{"compound": "tetragonal MoWNb2 (110) surface", "space_group": "P4/mmm", "system": "9.0 Å film", "method": "LDA", "DOS near EF (about ±0.2 eV) [states/eV per atom]": 0.931}